Computed values

Formula, Theory, Remark, log10 of the high-pressure-limit rate constant (cm³ molecule⁻¹ s⁻¹) at 100 °C, log10 of the high-pressure-limit rate constant (cm³ molecule⁻¹ s⁻¹) at 200 °C, log10 of the high-pressure-limit rate constant (cm³ molecule⁻¹ s⁻¹) at 300 °C, log10 of the high-pressure-limit rate constant (cm³ molecule⁻¹ s⁻¹) at 400 °C
bimolecular gas-phase exchange WH2(CH3)4 + SiH4 → WH3(CH3)3 + SiH3CH3, transition-state theory with Eckart tunneling on PW6B95-D3(BJ)//ωB97X-D3(BJ), "not checked against measurements; part of the path wasn't followed, so the barrier may be higher", -20.3, -19.1, -18.3, -17.7
gas-phase reaction RhCl3 + H2O2 → Rh(OOH)Cl2 + HCl, transition-state theory with Eckart tunneling on CCSD(T)//ωB97X-D3(BJ), "the same calculation in ωB97M-V missed its lab check on rates; a ground state's spin is unsure; overstated, as the saddle lies below the reactants; its basis overbinds saddles with such heavy atoms, so the barrier is probably too low", -10.0, -10.9, -11.5, -11.9
the gas-phase protolysis TaHF4 + H2 → TaH2F3 + HF, transition-state theory with Eckart tunneling on ωB97M-V//ωB97X-D3(BJ), this method missed its lab check on rates, -34.5, -29.7, -26.6, -24.4
gas-phase metathesis SiH(CH3)2(N(CH3)2) + SiH4 → SiH2(CH3)(N(CH3)2) + SiH3CH3, transition-state theory with Eckart tunneling on ωB97M-V//ωB97X-D3(BJ), not checked against measurements, -51.4, -43.6, -38.5, -34.9